Calculated properties

[SevenNet-0 (machine-learned potential)] ordered Hf0.5Zr0.5O2 in P-4m2, neutral Va_{Hf} defect, pure-element reservoirs, 24-atom supercell: defect formation enthalpy ΔHf = 15.77 eV
[PET-OMat-S (machine-learned potential)] ordered GaP0.25As0.75 in R3m, neutral Va_{P} defect, pure-element reservoirs, 32-atom supercell: defect formation enthalpy ΔHf = 2.96 eV